hybrid DFT (HSE06) run on InZn3AgS5 [P1], antimony substitutional on sulfur (site 2 of 10), 1/20 substitution finished: calculated maximum bandgap in the neighbourhood of the Fermi energy = 1.122 eV, calculated HOMO-LUMO energy gap ΔEHL = 1.122 eV, total magnetization of the cell = 1 Bohr magnetons, largest local spin magnetic moment μ_spin = 0.278 Bohr magnetons